TiIrGe [Pnma] was studied in a learned potential, Reuss's bound at 300 K, on a structure that the potential relaxed and DFT didn't, where its MLIP-predicted bulk modulus (Reuss average) at 300 K equals 194.5 GPa.
Ti2S [Pnnm] was studied in a learned potential, Reuss's bound at 300 K, on a structure that the potential relaxed and DFT didn't, where its MLIP-predicted bulk modulus (Reuss average) at 300 K equals 145.9 GPa.